Simulation summary

According to RPBE, the Sn-doped Σ5 (001) twist grain boundary of bcc Mo (1.01 solute atoms per nm²) (remark: the same calculation in r2SCAN missed its lab check) has a ΔE_seg of the lowest-energy segregation site vs. the most stable bulk Mo site (negative = favourable) of -0.72 eV.